Sc5GaGe2 (space group I4/mcm) / DFT-r2SCAN / magnetization M 0.00 μB/atom
cubic AlTi4Se4S4 (space group F-43m, no. 216) / DFT-r2SCAN / magnetization M 0.00 μB/atom
orthorhombic CaY3In2 (space group Pmma, no. 51) / DFT-r2SCAN / magnetization M 0.00 μB/atom
Mn2Al5 (space group P63/mmc) / DFT-r2SCAN / magnetization M 0.00 μB/atom
orthorhombic Ba4FeGa2S6F4 (space group Pnma, no. 62) / DFT-r2SCAN / magnetization M 0.24 μB/atom
monoclinic RuRh2Pt6 (space group C2/m, no. 12) / DFT-r2SCAN / magnetization M 0.00 μB/atom
Ti5InGa2 (space group I4/mcm) / DFT-r2SCAN / magnetization M 0.00 μB/atom
orthorhombic WMoCo6 (space group Pmm2, no. 25) / DFT-r2SCAN / magnetization M 0.00 μB/atom
tetragonal Sc2Co5SiB2 (space group P4/mbm, no. 127) / DFT-r2SCAN / magnetization M 0.11 μB/atom
monoclinic Cs3NaV2Br9 (space group C2/m, no. 12) / r2SCAN+U+rVV10 / magnetization M 0.00 μB/atom
rhombohedral YHf2Co9 (space group R-3m, no. 166) / DFT-r2SCAN / magnetization M 0.97 μB/atom
tetragonal Rb3Re2OBr10 (space group I4/mmm, no. 139) / r2SCAN+rVV10 / magnetization M 0.00 μB/atom